Relaxed structures from a DFT study of ZnS (P63mc); wurtzite structure, in tension along [0001]

They can include metastable forms, forms that only their symmetry keeps from distorting, and reference structures, such as a clean host or a free molecule. Many lattices were held, and may come from another functional.

The crystal (ZnS), relaxed in r2SCAN with its tensile strain held at 1% and its other strains free:
{"group": "P6_3mc", "cell": {"a": 3.799, "c": 6.313}, "sites": [["S", "2b", "1/3", "2/3", 0.3746], ["Zn", "2b", "1/3", "2/3", 0.0024]]}

The crystal (ZnS), relaxed in r2SCAN with its tensile strain held at 2.5% and its other strains free:
{"group": "P6_3mc", "cell": {"a": 3.787, "c": 6.407}, "sites": [["S", "2b", "1/3", "2/3", 0.3732], ["Zn", "2b", "1/3", "2/3", 0.0038]]}

The crystal (ZnS), relaxed in r2SCAN with its tensile strain held at 5% and its other strains free:
{"group": "P6_3mc", "cell": {"a": 3.767, "c": 6.563}, "sites": [["S", "2b", "1/3", "2/3", 0.3714], ["Zn", "2b", "1/3", "2/3", 0.0056]]}

The crystal (ZnS), relaxed in r2SCAN with its tensile strain held at 7.5% and its other strains free:
{"group": "P6_3mc", "cell": {"a": 3.752, "c": 6.72}, "sites": [["S", "2b", "1/3", "2/3", 0.3705], ["Zn", "2b", "1/3", "2/3", 0.0065]]}

The crystal (ZnS), relaxed in r2SCAN with its tensile strain held at 10% and its other strains free:
{"group": "P6_3mc", "cell": {"a": 3.741, "c": 6.876}, "sites": [["S", "2b", "1/3", "2/3", 0.3704], ["Zn", "2b", "1/3", "2/3", 0.0066]]}

The crystal (ZnS), relaxed in r2SCAN with its tensile strain held at 12.5% and its other strains free:
{"group": "P6_3mc", "cell": {"a": 3.736, "c": 7.032}, "sites": [["S", "2b", "1/3", "2/3", 0.372], ["Zn", "2b", "1/3", "2/3", 0.005]]}

The crystal (ZnS), relaxed in r2SCAN with its tensile strain held at 15% and its other strains free:
{"group": "P6_3mc", "cell": {"a": 3.743, "c": 7.188}, "sites": [["S", "2b", "1/3", "2/3", 0.3769], ["Zn", "2b", "1/3", "2/3", 0.0001]]}

The crystal (ZnS), relaxed in r2SCAN with its tensile strain held at 13.3% and its other strains free:
{"group": "P6_3mc", "cell": {"a": 3.738, "c": 7.082}, "sites": [["S", "2b", "1/3", "2/3", 0.3735], ["Zn", "2b", "1/3", "2/3", 0.0035]]}

The crystal (ZnS), relaxed in PBEsol with its tensile strain held at 1% and its other strains free:
{"group": "P6_3mc", "cell": {"a": 3.775, "c": 6.273}, "sites": [["S", "2b", "1/3", "2/3", 0.3745], ["Zn", "2b", "1/3", "2/3", 0.0025]]}

The crystal (ZnS), relaxed in PBEsol with its tensile strain held at 2.5% and its other strains free:
{"group": "P6_3mc", "cell": {"a": 3.762, "c": 6.366}, "sites": [["S", "2b", "1/3", "2/3", 0.3731], ["Zn", "2b", "1/3", "2/3", 0.0039]]}

The crystal (ZnS), relaxed in PBEsol with its tensile strain held at 5% and its other strains free:
{"group": "P6_3mc", "cell": {"a": 3.743, "c": 6.522}, "sites": [["S", "2b", "1/3", "2/3", 0.3712], ["Zn", "2b", "1/3", "2/3", 0.0058]]}

The crystal (ZnS), relaxed in PBEsol with its tensile strain held at 7.5% and its other strains free:
{"group": "P6_3mc", "cell": {"a": 3.727, "c": 6.677}, "sites": [["S", "2b", "1/3", "2/3", 0.3699], ["Zn", "2b", "1/3", "2/3", 0.0071]]}

The crystal (ZnS), relaxed in PBEsol with its tensile strain held at 10% and its other strains free:
{"group": "P6_3mc", "cell": {"a": 3.712, "c": 6.832}, "sites": [["S", "2b", "1/3", "2/3", 0.3693], ["Zn", "2b", "1/3", "2/3", 0.0077]]}

The crystal (ZnS), relaxed in PBEsol with its tensile strain held at 12.5% and its other strains free:
{"group": "P6_3mc", "cell": {"a": 3.706, "c": 6.987}, "sites": [["S", "2b", "1/3", "2/3", 0.3706], ["Zn", "2b", "1/3", "2/3", 0.0064]]}

The crystal (ZnS), relaxed in PBEsol with its tensile strain held at 17.5% and its other strains free:
{"group": "P6_3mc", "cell": {"a": 3.731, "c": 7.298}, "sites": [["S", "2b", "1/3", "2/3", 0.3817], ["Zn", "2b", "1/3", "2/3", 0.9953]]}

The crystal (ZnS), relaxed in PBEsol with its tensile strain held at 16.25% and its other strains free:
{"group": "P6_3mc", "cell": {"a": 3.718, "c": 7.22}, "sites": [["S", "2b", "1/3", "2/3", 0.3772], ["Zn", "2b", "1/3", "2/3", 0.9998]]}

The crystal (ZnS), relaxed in PBEsol with its tensile strain held at 15.62% and its other strains free:
{"group": "P6_3mc", "cell": {"a": 3.714, "c": 7.181}, "sites": [["S", "2b", "1/3", "2/3", 0.3756], ["Zn", "2b", "1/3", "2/3", 0.0014]]}

The crystal (ZnS), relaxed in PBEsol with its tensile strain held at 14.63% and its other strains free:
{"group": "P6_3mc", "cell": {"a": 3.71, "c": 7.12}, "sites": [["S", "2b", "1/3", "2/3", 0.3737], ["Zn", "2b", "1/3", "2/3", 0.0033]]}

The crystal (ZnS), relaxed in PBEsol with its tensile strain held at 15% and its other strains free:
{"group": "P6_3mc", "cell": {"a": 3.712, "c": 7.143}, "sites": [["S", "2b", "1/3", "2/3", 0.3745], ["Zn", "2b", "1/3", "2/3", 0.0025]]}

The crystal (ZnS), relaxed in PBEsol with its tensile strain held at 14.09% and its other strains free:
{"group": "P6_3mc", "cell": {"a": 3.709, "c": 7.086}, "sites": [["S", "2b", "1/3", "2/3", 0.3728], ["Zn", "2b", "1/3", "2/3", 0.0042]]}

The crystal (ZnS), relaxed in RPBE with its tensile strain held at 1% and its other strains free:
{"group": "P6_3mc", "cell": {"a": 3.888, "c": 6.446}, "sites": [["S", "2b", "1/3", "2/3", 0.3751], ["Zn", "2b", "1/3", "2/3", 0.0019]]}

The crystal (ZnS), relaxed in RPBE with its tensile strain held at 2.5% and its other strains free:
{"group": "P6_3mc", "cell": {"a": 3.877, "c": 6.542}, "sites": [["S", "2b", "1/3", "2/3", 0.374], ["Zn", "2b", "1/3", "2/3", 0.003]]}

The crystal (ZnS), relaxed in RPBE with its tensile strain held at 5% and its other strains free:
{"group": "P6_3mc", "cell": {"a": 3.861, "c": 6.702}, "sites": [["S", "2b", "1/3", "2/3", 0.3729], ["Zn", "2b", "1/3", "2/3", 0.0041]]}

The crystal (ZnS), relaxed in RPBE with its tensile strain held at 7.5% and its other strains free:
{"group": "P6_3mc", "cell": {"a": 3.848, "c": 6.861}, "sites": [["S", "2b", "1/3", "2/3", 0.3729], ["Zn", "2b", "1/3", "2/3", 0.0041]]}

The crystal (ZnS), relaxed in RPBE with its tensile strain held at 10% and its other strains free:
{"group": "P6_3mc", "cell": {"a": 3.84, "c": 7.021}, "sites": [["S", "2b", "1/3", "2/3", 0.3742], ["Zn", "2b", "1/3", "2/3", 0.0028]]}

The crystal (ZnS), relaxed in RPBE with its tensile strain held at 12.5% and its other strains free:
{"group": "P6_3mc", "cell": {"a": 3.844, "c": 7.18}, "sites": [["S", "2b", "1/3", "2/3", 0.3791], ["Zn", "2b", "1/3", "2/3", 0.9979]]}

The crystal (ZnS), relaxed in RPBE with its tensile strain held at 15% and its other strains free:
{"group": "P6_3mc", "cell": {"a": 3.861, "c": 7.34}, "sites": [["S", "2b", "1/3", "2/3", 0.3878], ["Zn", "2b", "1/3", "2/3", 0.9892]]}

The crystal (ZnS), relaxed in RPBE with its tensile strain held at 8.75% and its other strains free:
{"group": "P6_3mc", "cell": {"a": 3.844, "c": 6.941}, "sites": [["S", "2b", "1/3", "2/3", 0.3735], ["Zn", "2b", "1/3", "2/3", 0.0035]]}

The crystal (ZnS), relaxed in RPBE with its tensile strain held at 11.04% and its other strains free:
{"group": "P6_3mc", "cell": {"a": 3.841, "c": 7.087}, "sites": [["S", "2b", "1/3", "2/3", 0.376], ["Zn", "2b", "1/3", "2/3", 0.001]]}
